Simulation summary

HgMg3Se3Te (space group P3m1), -2.4% biaxial strain in the (11-20) plane; HSE06; computed E_g^dir: 1.289 eV; strain energy per atom: 6.296 meV/atom; mean in-plane stress (negative in compression): -1.410 GPa
Cs2HfF6 (space group P-3m1); optB88-vdW; computed E_g^dir: 7.651 eV